Calculated properties

formula & space group & method & atomic volume [Å3/atom] \\
\hline
Zr2Ni3 & Fdd2 & r2SCAN & 15.0 \\
tetragonal ordered Na$_{1.5}$Li$_{0.5}$TiF$_{6}$ & P-42$_{1}$c, tetragonal & r2SCAN & 12.9 \\
ZrNiGe2 & P4/nmm & r2SCAN & 16.2 \\
tetragonal Mn$_{5}$Ge$_{3}$ & I4/mcm, tetragonal & r2SCAN & 14.7 \\